First-principles data

Within r2SCAN + Landauer transport, W solute at the Σ19(116)[1-10] symmetric tilt GB in bcc Mo (substitutional at Mo site, 1.63 solute atoms/nm²) (remark: this method missed its lab check on pure metals' clean boundaries; the solute hardly binds there; the solute's site lies off the boundary plane; may not be converged) is found to have a solute contribution to the specific grain boundary resistance of 0.017 fΩ m², a specific resistance of 0.868 fΩ m², an average reflection probability R of 51.7 % and a Landauer conductance divided by cross-sectional area of 0.5960 ×10¹⁵ S/m².